Simulation summary

compound	symmetry	functional	K0 [GPa]	observed
MgZn2-type EuMg2	-	PBE	28	-
BaTl4SnPo4	#166	r²SCAN+rVV10	25	-
V4CNH2	#13	r2SCAN	276	-
NiAl2CrO6	#1	r²SCAN+U	228	-
Ba3As4O12Br2	#147	r²SCAN+rVV10	47	-
BaGd2Te4	#62	r²SCAN+rVV10	42	-
Na4SiS4	P42/nmc	PBE	29	-
Hf3Co7Be2	#166	PBE	178	-
Al2Ta6O11	#164	r2SCAN	225	-
tetragonal barium dioxide	#139	r²SCAN+rVV10	82	bulk modulus = 105 GPa
GdZrSb	#139	r2SCAN	79	-
Ca3Ag4Pb2	#187	r2SCAN	48	-